Calculated properties

rhombohedral Ca2LaAg2Al7 intermetallic [No. 166] by N12-SX -> density of states within about 0.4 eV of the Fermi level 0.313 states/eV per atom
Zr12In3Ga [P4/mmm], neutral In vacancy (site 1 of 2), 32-atom cell, from the pure elements by r²SCAN -> formation energy 3.98 eV
orthorhombic cadmium zinc oxide (CdZnO2) [No. 36], (110) surface, 9.1 Å thick film by HSE12 (remark: doubtful: the cells may differ in a second way, such as a distortion that only some of them made, so their differences needn't come from the stated change) -> computed band gap 2.25 eV
monoclinic rubidium sodium zinc sulfide (RbNaZnS2) [No. 15] by SOGGA -> electron effective mass 0.26 m_e
Rh7Al [Fm-3m], Cu substituting for Rh (next to 2 Al and 10 Rh), 1 in 28 by r²SCAN -> density of states within about 0.4 eV of the Fermi level 0.944 states/eV per atom
tetragonal Zr2Hf3CN4 [No. 139] by r2SCAN-L -> density of states within about 0.2 eV of the Fermi level 0.280 states/eV per atom
Hf3ZnO [Cmcm] by MACE-MPA-0 (machine-learned potential) -> lowest optical phonon at the zone centre (negative if imaginary) 65.32 cm⁻¹
triclinic magnesium palladium arsenide (MgPd4As2) [No. 1], neutral As vacancy defect (site 2 of 4), supercell of 28 atoms by GGA-PBEsol -> density of states within about 0.4 eV of the Fermi level 0.416 states/eV per atom
wurtzite magnesium telluride [No. 186], As dopant on a Mg site, site fraction 1/18 by GGA-PBEsol -> net spin moment of the cell 1 μB, largest spin moment on one atom 0.422 μB
rhombohedral BaPd2Ga intermetallic [No. 166] by GGA-PBEsol -> density of states within about 0.2 eV of the Fermi level 0.471 states/eV per atom, mean Fermi velocity 5.099 10⁵ m/s
PtAg5 [P4/mmm] by MACE-MPA-0 (machine-learned potential) -> volume 17.5 Å³/atom
WMo3S2Se6 [Pm], Cr substituting for Mo (site 2 of 3), 1 in 6 by PET-OMat-S (machine-learned potential) (remark: doubtful: it includes the strain energy of another functional's geometry) -> substitution energy 0.63 eV